- Zr2HfGeO8 in I-4: DFT (LDA) energy of mixing ΔE_mix (reference states: ZrGeO4 and ZrHfO4, both in space group I41/a) -10.50 meV/atom